Computed values

1. NBrCl in P-1, triclinic, +2.4% biaxial strain in (100), no Poisson relaxation: evGW@r2SCAN calculated bandgap 5.46 eV
2. Pb2AlNbO6 in P4/mmm, tetragonal: hybrid DFT (HSE06) calculated bandgap 1.81 eV